Calculated properties

| Crystal | Symmetry | System | Functional | Remark | Result |
|---|---|---|---|---|---|
| GaAl3P4 | P-43m | K on Al's site, an ordered alloy | r2SCAN meta-GGA | - | d_NN(K–P) at q = 0 2.79 Å; displacement of K from the lattice site in charge state 0 0.65 Å; d_NN(K–P) at q = -1 2.72 Å; displacement of K from the lattice site in charge state -1 0.51 Å; d_NN(K–P) at q = -2 2.80 Å; displacement of K from the lattice site in charge state -2 0.48 Å |
| InAl3P4 | P-43m | K on Al's site, an ordered alloy | HSE06 hybrid DFT | this charge state isn't settled | d_NN(K–P) at q = +1 2.91 Å; displacement of K from the lattice site in charge state +1 0.65 Å; d_NN(K–P) at q = 0 2.86 Å; displacement of K from the lattice site in charge state 0 0.64 Å; d_NN(K–P) at q = -1 2.79 Å; displacement of K from the lattice site in charge state -1 0.53 Å |
| cubic BP | - | potassium on the boron site | DD-RSH-CAM | - | d_NN(K–P) at q = +1 2.37 Å; displacement of K from the lattice site in charge state +1 0.88 Å; d_NN(K–P) at q = 0 2.36 Å; displacement of K from the lattice site in charge state 0 0.91 Å |
| Ga3AlP4 | P-43m | K on Ga's site, an ordered alloy | r2SCAN meta-GGA | this charge state isn't settled | d_NN(K–P) at q = +1 2.82 Å; displacement of K from the lattice site in charge state +1 0.64 Å |